transition-state theory on rev-vdW-DF2//r²SCAN+rVV10 (no better than guessing on published processes) gives the initial uptake of (2,4-dimethylpentadienyl)(ethylcyclopentadienyl)ruthenium after the inhibitor aniline (100 Pa; a full layer wherever it stays) on bare TiN(100) versus amorphous SiO2 with 4.1 OH per nm² (precursor at 10 Pa) (remark: this method missed its lab check on sticking probabilities; first steps on ideal surfaces, not a film's selectivity; one patch of a glass that a learned potential made; the limits are for a further step that takes 1 s or no time; the slab has a lower form; this approach missed its lab check on selectivity; uptake on SiO2 is rough; uptake on TiN(100) is rough) a lower limit of log10 of the uptake rate on TiN(100) over that on SiO2 (150 °C) of -67.8 and a upper limit of log10 of the uptake rate on TiN(100) over that on SiO2 (150 °C) of -58.4.